Simulation summary

formula  system  theory  H-O distance (bond that the reaction forms) [Å]  H-O Mayer bond order (bond that the reaction forms)
product complex of the gas-phase silylation Pt(acac)2 + SiHCl3 → Pt(SiCl3)(acac) + Hacac  singlet; Hacac: acetylacetone (enol), acac: acetylacetonate  ωB97X-D3(BJ)  0.99  0.91